r²SCAN gives Ca4O5Zn (space group R-3m) a formation enthalpy of -2.86 eV per atom. r²SCAN predicts that LaN2Ti (space group P4/nmm) has a formation enthalpy of -1.68 eV per atom. r²SCAN predicts that L10 iron palladium has a formation enthalpy of -0.12 eV per atom. r²SCAN gives O26Pb11Ta5 (space group C2/m) a formation enthalpy of -2.02 eV per atom. r²SCAN predicts that Sr3Au2 (space group R-3) has a formation enthalpy of -0.70 eV per atom. r²SCAN predicts that Ga3MgY (space group Cmcm) has a formation enthalpy of -0.53 eV per atom. r²SCAN predicts that C4Sc5Ta (space group C2/m) has a formation enthalpy of -0.68 eV per atom. r²SCAN gives MgMn6Ge6 (space group Cmmm) a formation enthalpy of -0.13 eV per atom. r²SCAN gives Lu3CdC2 (space group P63/mmc) a formation enthalpy of -0.43 eV per atom. HSE predicts that arsenenic acid (space group P21/c) has a formation enthalpy of -1.11 eV per atom. r²SCAN predicts that Mg2SnZr (space group P4/nmm) has a formation enthalpy of -0.20 eV per atom. r²SCAN gives AsBr2Y2 (space group R-3m) a formation enthalpy of -1.97 eV per atom. r²SCAN+rVV10 gives As7Ge4InRb2 (space group Cm) a formation enthalpy of -0.26 eV per atom. r²SCAN gives Hf2Ir2La (space group I4/mmm) a formation enthalpy of -0.90 eV per atom. r²SCAN predicts that CuInCr4S8 (space group F-43m) has a formation enthalpy of -0.98 eV per atom. r²SCAN predicts that GaPd2Te (space group Pmmn) has a formation enthalpy of -0.43 eV per atom.